Computed values

r2SCAN meta-GGA run on GdSn3 [Pm-3m, #221] (remark: not the ground state) finished: net magnetic moment = 1.7 μB per atom
HSE06 hybrid DFT run on Si2GeSn [P2/m] finished: computed smallest direct gap = 0.391 eV
DFT-LDA run on MgAuBi [P63/mmc, #194] finished: density of states within about 0.2 eV of the Fermi level = 0.428 states/eV per atom
GW (G0W0 from r2SCAN) run on FeNb2O6 [P42/mnm, #136] (remark: doubtful) finished: computed band gap = 0.8 eV [measured: FeNb2O6 (columbite, Pbcn): band gap = 2.08 eV (Fe2+ to Nb5+ charge transfer)]
DFT (PBEsol) run on Ag2GeS3 [Cmc21, #36], +1.6% (100) biaxial strain (remark: doubtful: the gap is so narrow that the bands may be inverted) finished: mean electron effective mass = 0.10 electron masses
HSE06+D3 run on LiO2Br [P42/ncm, #138], -2.4% (001) biaxial strain finished: computed smallest direct gap = 3.058 eV
rSCAN run on Ta2N [P-31m, #162] finished: density of states within about 0.2 eV of the Fermi level = 0.326 states/eV per atom
HISS run on Hf3PAs [Cmcm] finished: density of states within about 0.2 eV of the Fermi level = 0.238 states/eV per atom